DFT results

We ran HSE06+D3 on Mo3WSe8 (P-6m2, hexagonal) (-3% biaxial strain in (0001), no Poisson relaxation) and found that its calculated smallest direct gap is 2.219 eV, its hole mass (harmonic mean over directions) is 0.659 m_e, its energy relative to the unstrained cell is 30.31 meV/atom and its mean in-plane stress, positive in tension is -8.370 GPa.